First-principles data

We ran PET-OMat-S (machine-learned potential) on B2 IrAl [Pm3̄m, No. 221] (biaxially strained by -1% in the (001) plane) and found that its lowest q = 0 optical phonon frequency ν_opt (minus sign if imaginary) is 282.5 cm-1.

When Al2AsSb [P-4m2] (+1% biaxial strain in the (001) plane) is calculated with PET-OMat-S (machine-learned potential), the lowest q = 0 optical phonon frequency ν_opt (minus sign if imaginary) is 78.66 cm-1.

When BAl2As3 [P3m1] is calculated with GGA-PBEsol, the lowest q = 0 optical phonon frequency ν_opt (minus sign if imaginary) is 61.53 cm-1, the orientation-averaged phonon thermal conductivity at room temperature is 31.15 W/(m K), the basal-plane (⊥ c) lattice thermal conductivity at room temperature is 33.66 W/(m K), the lattice thermal conductivity parallel to c (300 K) is 26.13 W/(m K) and the mean phonon thermal conductivity κph at room temperature, excluding phonon-isotope scattering is 31.35 W/(m K).

We ran GGA-PBEsol on Ta₂RuCu [I4/mmm, No. 139] and found that its lowest q = 0 optical phonon frequency ν_opt (minus sign if imaginary) is 109.2 cm-1, its phonon-limited basal-plane resistivity at room temperature is 25.87 μΩ cm, its c-axis electron-phonon resistivity at room temperature is 30.68 μΩ cm, its electron-phonon coupling constant λ is 0.811 and its average distance an electron travels between collisions at room temperature is 3.603 nm.

When TaP [I4₁md, No. 109] is calculated with GGA-PBE, the lowest q = 0 optical phonon frequency ν_opt (minus sign if imaginary) is 139.5 cm-1.

When CdAs₂O₆ [P3̄1m, No. 162] (at 3 GPa) is calculated with GGA-PBEsol, the lowest q = 0 optical phonon frequency ν_opt (minus sign if imaginary) is 132.3 cm-1, the orientation-averaged phonon thermal conductivity at room temperature is 11.65 W/(m K), the basal-plane (⊥ c) lattice thermal conductivity at room temperature is 13.95 W/(m K), the lattice thermal conductivity parallel to c (300 K) is 7.059 W/(m K) and the mean phonon thermal conductivity κph at room temperature, excluding phonon-isotope scattering is 11.82 W/(m K).

When HfSiC₂ [R3m, No. 160] is calculated with PET-OMat-S (machine-learned potential), the lowest q = 0 optical phonon frequency ν_opt (minus sign if imaginary) is 127.9 cm-1.

When CaAl₂C₂ [P3̄m1, No. 164] is calculated with PET-OMat-S (machine-learned potential), the lowest q = 0 optical phonon frequency ν_opt (minus sign if imaginary) is 195.9 cm-1.

We ran GGA-PBEsol on HfNbSi2 [R-3m] and found that its lowest q = 0 optical phonon frequency ν_opt (minus sign if imaginary) is 139.9 cm-1, its phonon-limited basal-plane resistivity at room temperature is 43.63 μΩ cm, its c-axis electron-phonon resistivity at room temperature is 72.88 μΩ cm, its electron-phonon coupling constant λ is 0.759 and its average distance an electron travels between collisions at room temperature is 2.870 nm.

When cubic BaF₂ is calculated with GGA-PBEsol, the lowest q = 0 optical phonon frequency ν_opt (minus sign if imaginary) is 182.1 cm-1, the mean electronic dielectric constant ε∞ is 2.416, the orientation-averaged phonon thermal conductivity at room temperature is 6.648 W/(m K), the mean phonon thermal conductivity κph at room temperature, excluding phonon-isotope scattering is 6.663 W/(m K), the polarization-averaged long-wavelength refractive index is 1.554 and the extraordinary minus ordinary refractive index is 0.000. In the lab, BaF2 (Fm-3m) shows an electronic permittivity of 2.15 (fluorite, 298 K), a thermal conductivity of 11 W/(m K) (single crystal, 300 K) and a refractive index of 1.45 (infrared window).

We ran SevenNet-0 (machine-learned potential) on TiNi₂Pt [Fm3̄m, No. 225] and found that its lowest q = 0 optical phonon frequency ν_opt (minus sign if imaginary) is 95.33 cm-1.

We ran GGA-PBEsol on MoZrTiN₃ [I4mm, No. 107] and found that its lowest q = 0 optical phonon frequency ν_opt (minus sign if imaginary) is 79.02 cm-1.